DD-r2SCAN predicts that C on Si's site next to a vacancy of N in β-Si3N4 (P63/m) (on the N site with 3 Si neighbours at a mean 1.73 Å, net spin 0 μB at charge +3 and 1 μB at charge +2) (remark: one charge is never the lowest (negative U); such values missed their lab check) has a vertical emission energy if radiative (electron capture at charge +3) of 3.25 eV and a vertical photoionization energy (hole release from charge +3) of 3.70 eV.

r²SCAN gives N_O in ferroelectric orthorhombic HfO2 (on O bonded to 3 Hf at 2.10 Å on average, magnetization 0 μB per cell at charge +3 and 1 μB per cell at charge +2) (remark: it has rearranged away from the named sites; such energies were too low in their lab check) a vertical emission energy if radiative (electron capture at charge +3) of 0.54 eV and a vertical photoionization energy (hole release from charge +3) of 4.40 eV.

DD-r2SCAN predicts that the V_Si–P_Ge pair in zinc blende GeSi (ordered compound, not a random alloy, M_tot(q = +1) = 0 μB, M_tot(q = 0) = 1 μB) (remark: such values missed their lab check) has a vertical emission energy if radiative (electron capture at charge +1) of 0.93 eV and a vertical photoionization energy (hole release from charge +1) of 0.17 eV.

HISS predicts that Sn_La in A-type La2O3 (spin magnetic moments of 1 and 0 μB in charge states -2 and -3, respectively) (remark: one charge is never the lowest (negative U); the same atoms are lower as another defect; the host also self-traps holes; such values missed their lab check) has a vertical emission energy if radiative (hole capture at charge -3) of 3.86 eV and a vertical photoionization energy (hole release from charge -2) of 5.88 eV.

HISS gives the K_i–C_O pair in α-quartz O2Si (net magnetization 2 μB (q = +1), 1 μB (q = 0), metastable geometry for q = +1) (remark: a lower electronic state was found; such values missed their lab check) a vertical emission energy if radiative (electron capture at charge +1) of 4.61 eV, a vertical photoionization energy (electron release from charge 0) of 8.51 eV, a vertical emission energy if radiative (hole capture at charge 0) of 0.47 eV and a vertical photoionization energy (hole release from charge +1) of 4.37 eV.

DD-r2SCAN gives Bi_Si in N2OSi2 (Cmc2_1) (spin magnetic moments of 0 and 1 μB in charge states +1 and 0, respectively) (remark: such values missed their lab check) a vertical emission energy if radiative (electron capture at charge +1) of 4.00 eV, a vertical photoionization energy (electron release from charge 0) of 6.64 eV, a vertical emission energy if radiative (hole capture at charge 0) of 1.40 eV and a vertical photoionization energy (hole release from charge +1) of 4.05 eV.

r²SCAN predicts that N_C in cubic diamond (C) (spin magnetic moments of 0 and 1 μB in charge states +1 and 0, respectively) (remark: such energies were too low in their lab check) has a vertical emission energy if radiative (electron capture at charge +1) of 0.44 eV, a vertical photoionization energy (electron release from charge 0) of 2.78 eV, a vertical emission energy if radiative (hole capture at charge 0) of 1.58 eV and a vertical photoionization energy (hole release from charge +1) of 3.91 eV.

DD-r2SCAN predicts that Pt_Sn in rutile O2Sn (P4_2/mnm) (spin magnetic moments of 1 and 0 μB in charge states +1 and 0, respectively) (remark: such values missed their lab check) has a vertical emission energy if radiative (electron capture at charge +1) of 1.96 eV, a vertical photoionization energy (electron release from charge 0) of 3.46 eV, a vertical emission energy if radiative (hole capture at charge 0) of 0.52 eV and a vertical photoionization energy (hole release from charge +1) of 2.02 eV.